First-principles data

Calculations on MgZn2Be3Te6 (space group I-42d) with a search for surface states (r²SCAN+rVV10) (remark: may differ on a face or cut of like energy) yield a calculated energy range of the band gap covered by surface states of 0.12 eV, a calculated band gap narrowing due to occupied surface states of 0.00 eV and a calculated extent of unoccupied surface states into the band gap of 0.12 eV.

With a search for surface states (r²SCAN), we obtain for Sr2SiO4 (space group Pnma) (remark: may differ on a face or cut of like energy) a calculated energy range of the band gap covered by surface states of 1.05 eV, a calculated band gap narrowing due to occupied surface states of 0.42 eV and a calculated extent of unoccupied surface states into the band gap of 0.63 eV.

With a search for surface states (r²SCAN+rVV10), we obtain for ordered Mg0.5Zn0.5BeTe2 (space group Pc) (face: (0 1 0)) (remark: may differ on a face or cut of like energy) a calculated energy range of the band gap covered by surface states of 0.09 eV, a calculated band gap narrowing due to occupied surface states of 0.00 eV and a calculated extent of unoccupied surface states into the band gap of 0.09 eV.

With a search for surface states (r²SCAN+rVV10), we obtain for ordered Mg0.5Zn0.5SiAs2 (space group I-4) (remark: may differ on a face or cut of like energy) a calculated energy range of the band gap covered by surface states of 0.59 eV, a calculated band gap narrowing due to occupied surface states of 0.00 eV and a calculated extent of unoccupied surface states into the band gap of 0.59 eV.

Calculations on ZnSiN2 (space group Pmc21) with a search for surface states (r²SCAN) yield a calculated energy range of the band gap covered by surface states of 0.70 eV, a calculated band gap narrowing due to occupied surface states of 0.09 eV and a calculated extent of unoccupied surface states into the band gap of 0.61 eV.